DFT results

trigonal Al₂SeS in P3m1, no. 156 | PBE0@PBE | theoretical largest E_g near the Fermi energy: 2.619 eV | theoretical HOMO-LUMO energy gap ΔE_HL: 2.619 eV
CdTiPAs in R3m, neutral Ti vacancy, under +1% of biaxial strain in the (0001) plane (on the ordered crystal's own axes), 32-atom cell | LAK | theoretical largest E_g near the Fermi energy: 0.276 eV | theoretical HOMO-LUMO energy gap ΔE_HL: 0.024 eV